Calculated properties

Crystal  Case  Method  Remark  Result
aqueous cleavage of the Si-O bond of Si(OH)2-O in the ring Si(OH)2O(SiH2O) (a cluster model of strained SiO2) by F⁻  3 extra explicit H2O, [etchant] = 1 M, associative pathway  DLPNO-CCSD(T)/CBS//B3LYP-D4 plus ωB97M-V/SMD solvation  this method missed its lab check  reactant-complex free energy at 25 °C, referenced to the free reactants 11.0 kJ/mol; first transition-state free energy referenced to the reactants at infinite separation (silicon–fluorine bond formation, 25 °C) 28.6 kJ/mol; free energy of the adduct intermediate relative to the isolated reactants at 25 °C -29.8 kJ/mol; G(TS2) − G(separated reactants) for the Si–O bond-breaking step at 25 °C -28.2 kJ/mol; G(product complex) − G(separated reactants) at 25 °C -75.8 kJ/mol
the aqueous cleavage of the Si-C bond of SiF3-CH3 (a cluster model of a low-k organosilicate) by HF  1 further explicit water, etchant at 1 mol/L, associative path  ωB97M-V/C-PCM//B3LYP-D4  this method missed its lab check  reactant-complex free energy at 25 °C, referenced to the free reactants 27.0 kJ/mol; free energy of the adduct intermediate relative to the isolated reactants at 25 °C 66.4 kJ/mol; Gibbs energy of the second transition state relative to the separated reactants (Si-O forms, Si-C breaks and H transfer, 25 °C) 158.3 kJ/mol; G(product complex) − G(separated reactants) at 25 °C -53.0 kJ/mol
the aqueous oxidation of the Si-Si bond of SiHF-Si on an edge of a ten-atom cage cut from silicon and capped with H, as on a (100) face (a cluster model of silicon) by HO2⁻  3 further explicit waters, etchant at 1 mol/L, multistep oxidation  r²SCAN-D4/SMD//B3LYP-D4  this method missed its lab check  reactant-complex free energy at 25 °C, referenced to the free reactants 19.5 kJ/mol; free energy of the adduct intermediate relative to the isolated reactants at 25 °C -30.1 kJ/mol; Gibbs free energy change from the separate reactants to transition state 2 (Si–O bond formation, Si–Si and O–O bond rupture, H transfer) at 25 °C -40.0 kJ/mol; G(product complex) − G(separated reactants) at 25 °C -514.4 kJ/mol
the aqueous cleavage of the V-O bond of VO(OH)2-OVO(OH)2 (a cluster model of V2O5) by water  3 further explicit waters, in pure water, hydrolysis  ωB97M-V/SMD//B3LYP-D4  this method missed its lab check; includes the metal's uptake of water; the metal may hold too few waters; forms with a further bridge, which can be much lower, were left out  reactant-complex free energy at 25 °C, referenced to the free reactants 26.4 kJ/mol; free energy barrier to V–O bond breaking measured from the isolated reactants at 25 °C 67.3 kJ/mol; G(product complex) − G(separated reactants) at 25 °C 42.4 kJ/mol
aqueous cleavage of the Si-O bond of Si(OH)2-O in the ring Si(OH)2O(Si(OH)2O)2 (a cluster model of strained SiO2) by HF2⁻  3 extra explicit H2O, [etchant] = 1 M, associative pathway  ωB97M-V/SMD//B3LYP-D4  this method missed its lab check  reactant-complex free energy at 25 °C, referenced to the free reactants -19.3 kJ/mol; first transition-state free energy referenced to the reactants at infinite separation (silicon–fluorine bond formation, 25 °C) 29.2 kJ/mol; free energy of the adduct intermediate relative to the isolated reactants at 25 °C 19.8 kJ/mol; relative Gibbs energy of TS2 (Si-O cleavage and H transfer, 25 °C, separated reactants = 0) 25.9 kJ/mol; G(product complex) − G(separated reactants) at 25 °C -7.9 kJ/mol
the aqueous cleavage of the Si-H bond of Si(OH)2F-H by HF2⁻  3 further explicit waters, etchant at 1 mol/L, associative path  ωB97M-V/C-PCM//B3LYP-D4  this method missed its lab check  reactant-complex free energy at 25 °C, referenced to the free reactants 4.6 kJ/mol; first transition-state free energy referenced to the reactants at infinite separation (silicon–fluorine bond formation, 25 °C) 21.0 kJ/mol; free energy of the adduct intermediate relative to the isolated reactants at 25 °C 4.0 kJ/mol; G(TS2) − G(separated reactants) for the Si–H bond-breaking and H-transfer step at 25 °C 55.6 kJ/mol; G(product complex) − G(separated reactants) at 25 °C -104.3 kJ/mol
the aqueous cleavage of the Si-C bond of Si(OH)3-CH2SiH3 (a cluster model of SiC or SiCO) by H3PO4  3 further explicit waters, etchant at 1 mol/L, dissociative path  ωB97M-V/SMD//B3LYP-D4  this method missed its lab check  reactant-complex free energy at 25 °C, referenced to the free reactants 24.7 kJ/mol; G_rel of the first intermediate (uncleaved bond) at 25 °C, referenced to the free reactants 147.5 kJ/mol; ΔG(separated reactants → intermediate 2) at 25 °C (bond cleavage with no replacement) 127.2 kJ/mol; Gibbs energy of the third intermediate relative to the separated reactants (with the bond broken and nothing in its place, 25 °C) 125.8 kJ/mol; Gibbs free energy of TS4 (Si–O bond formation) relative to the separated reactants at 25 °C 131.5 kJ/mol; G(product complex) − G(separated reactants) at 25 °C -60.9 kJ/mol
aqueous Ge-Si scission with HCl as the etching species (GeH2(SiH3)-SiH3 cluster for SiGe)  explicit solvation by 3 extra waters, 1 molar etchant in preassociated form, direct channel, not via an adduct  r²SCAN-D4/SMD//B3LYP-D4  this method missed its lab check  reactant-complex free energy at 25 °C, referenced to the free reactants 31.2 kJ/mol; ΔGTS vs. isolated reactants (Ge–Cl formation + Ge–Si scission + H transfer, T = 25 °C) 154.5 kJ/mol; G(product complex) − G(separated reactants) at 25 °C 19.7 kJ/mol
aqueous cleavage of the Si-Br bond of Si(SiH3)3-Br (a cluster model of silicon after a halogen's etch) by water (helped by F⁻)  3 extra explicit H2O, [etchant] = 1 M, associative pathway  ωB97M-V/C-PCM//B3LYP-D4  this method missed its lab check  reactant-complex free energy at 25 °C, referenced to the free reactants 31.8 kJ/mol; free energy of the adduct intermediate relative to the isolated reactants at 25 °C -4.8 kJ/mol; G(product complex) − G(separated reactants) at 25 °C -38.2 kJ/mol
aqueous Ga-O scission with HCl as the etching species (Ga(OH)2(H2O)-OGa(OH)2(H2O) cluster for Ga2O3)  via initial addition of the incoming ligand to the metal, 1 M etchant as a preformed complex, 3 added explicit waters  ωB97M-V/SMD//B3LYP-D4  this method missed its lab check; includes the metal's uptake of water; the metal may hold too few waters; forms with a further bridge, which can be much lower, were left out  reactant-complex free energy at 25 °C, referenced to the free reactants -32.7 kJ/mol; first transition-state free energy referenced to the reactants at infinite separation (gallium–chlorine bond formation, 25 °C) -10.5 kJ/mol; Gibbs free energy of the intermediate (bond intact, new non-water ligand on the metal) relative to the separated reactants at 25 °C -45.2 kJ/mol; G(TS2) − G(separated reactants) for the Ga–O bond-breaking step at 25 °C -18.9 kJ/mol; G(product complex) − G(separated reactants) at 25 °C -30.4 kJ/mol
aqueous cleavage of the Si-H bond of SiH(SiH3)2-H (a cluster model of silicon) by F⁻ with NH4⁺  reactants plus 3 explicit H2O, preformed etchant complex conc. 1 M, associative mechanism  DLPNO-CCSD(T)/CBS//B3LYP-D4 plus ωB97M-V/SMD solvation  this method missed its lab check  reactant-complex free energy at 25 °C, referenced to the free reactants 29.6 kJ/mol; first transition-state free energy referenced to the reactants at infinite separation (silicon–fluorine bond formation, 25 °C) 81.1 kJ/mol; free energy of the adduct intermediate relative to the isolated reactants at 25 °C 72.9 kJ/mol; G(TS2) − G(separated reactants) for the Si–H bond-breaking and H-transfer step at 25 °C 108.0 kJ/mol; G(product complex) − G(separated reactants) at 25 °C 6.1 kJ/mol
the aqueous cleavage of the Ge-Si bond of Ge(SiH3)3-SiH3 (a cluster model of SiGe) by OH⁻  3 further explicit waters, etchant at 1 mol/L, direct path with no adduct  ωB97M-V/SMD//B3LYP-D4  this method missed its lab check  reactant-complex free energy at 25 °C, referenced to the free reactants 32.3 kJ/mol; G(intermediate) − G(separated reactants) at 25 °C (bond broken, new group on the center) 120.9 kJ/mol; ΔG(separated reactants → TS2) at 25 °C (H transfer) 133.6 kJ/mol; G(product complex) − G(separated reactants) at 25 °C 40.5 kJ/mol